Calculated properties

vdW-DF-cx predicts that the neutral point defect V_Mg in magnesium orthogermanate in Fddd, No. 70 (supercell of 28 atoms) has a total magnetic moment per cell of 2 μB and a maximum local spin moment of 0.282 μB.
r2SCAN+rVV10 gives a neutral H interstitial in Ba3Hf2MnO9 in P-3m1 (30-atom cell) a total magnetic moment per cell of 7 μB and a maximum local spin moment of 3.377 μB.
r2SCAN+rVV10 predicts that the point defect Pb_Al in AlWO4 in C2/m, No. 12 (sublattice concentration 1/6) has a total magnetic moment per cell of 1 μB and a maximum local spin moment of 0.485 μB.
PBEsol gives the neutral point defect V_As (next to 1 Ga and 3 In) in GaIn6P4As3 in Cm, No. 8 (supercell of 42 atoms) (remark: doubtful: the moment doesn't fit the electron count, so bands are partly filled on this k-mesh) a total magnetic moment per cell of 0.871 μB and a maximum local spin moment of 0.077 μB.
r²SCAN predicts that the point defect Nb_Os in OsClBr3 in Cc, No. 9 (sublattice concentration 1/6) has a total magnetic moment per cell of 9 μB and a maximum local spin moment of 1.213 μB.
r²SCAN predicts that the point defect Ce_La in m-lanthanum orthovanadate (sublattice concentration 1/4) has a total magnetic moment per cell of 1 μB and a maximum local spin moment of 0.937 μB.
PBEsol+SOC gives vanadium substituting for Hg in mercury(II) telluride in P3221, No. 154 (sublattice concentration 1/12) a total magnetic moment per cell of 2.999 μB, a maximum local spin moment of 2.478 μB and a maximum absolute m_orb over all atomic sites of 0.050 μB.
r²SCAN predicts that the point defect P_O (site 3 of 4) in Ti2ZrCaO7 in C2, No. 5 (sublattice concentration 1/21) has a total magnetic moment per cell of 1 μB and a maximum local spin moment of 0.469 μB.
Hartree-Fock gives the point defect Li_Mg in Pd3MgO6 in Cmmm, No. 65 (sublattice concentration 1/4) (remark: doubtful) a total magnetic moment per cell of 1 μB and a maximum local spin moment of 0.441 μB.
TASK predicts that the point defect Sn_V (site 2 of 2) in MoV2HfO10 in Pmn21, No. 31 (sublattice concentration 1/4) has a total magnetic moment per cell of 1 μB and a maximum local spin moment of 0.560 μB.
r²SCAN predicts that the neutral point defect V_Br (4-fold site) in ScNaRb2Br6 in I4/m, No. 87 (supercell of 30 atoms) has a total magnetic moment per cell of 1 μB and a maximum local spin moment of 0.489 μB.
r²SCAN predicts that the neutral point defect V_S (next to 3 Mn) in a sheet of Mn2TiS6 (supercell of 27 atoms) has a total magnetic moment per cell of 20 μB and a maximum local spin moment of 3.510 μB.